Calculated properties

Task: estimate the HSE06 result for vanadium (V, which isn't a vacancy) on Hf's site in HfSiO4 (I41/amd) (net spin 2 μB at charge -1 and 3 μB at charge -2) (remark: such barriers missed their lab check, and real ones can be far lower).
Answer: Marcus-theory energy barrier to electron capture, initial charge -1 0.14 eV

Task: estimate the r2SCAN result for Pt (Fm-3m, no. 225) (under (110)[1-10] shear, all other stress components relaxed) (remark: a lower, probably false magnetic state was set aside; past the first instability in r2SCAN).
Answer: minimum eigenvalue of the acoustic tensor at 7% shear strain -20.2 GPa, minimum eigenvalue of the acoustic tensor at 14% shear strain -63.4 GPa and minimum eigenvalue of the acoustic tensor at 19.2% shear strain -49.4 GPa

Q: What does HSE06+D3(BJ)//r2SCAN+rVV10 give for an individual rhodium adatom on the surface of monolayer 1T-ZrS2 (remark: the same calculation in r2SCAN+rVV10 missed its lab check on metal adatoms)?
A: The E_ad, free-atom reference (negative for exothermic adsorption) is -4.239 eV.

Q: What does r2SCAN+rVV10 give for a Mo atom (bonded to 6 F, and to O of the surface) of intact adsorbed MoF6 on fluorinated (001)-oriented m-HfO2 slab with 7.6 bridge-bonded F atoms per nm² (adsorbate coverage of 0.95 per nm²) (remark: one of several forms of this termination; the surface is metastable, as it has a lower form; partly dissociated, with a bond stretched by over 18%; at best metastable, as a reacted form is lower)?
A: The shortest Mo–F bond length is 1.80 Å, the longest Mo–F bond length is 2.17 Å, the Mo–O(surf) bond length is 1.84 Å and the height h above the top non-H atom of the adsorbate-free slab is 1.5 Å.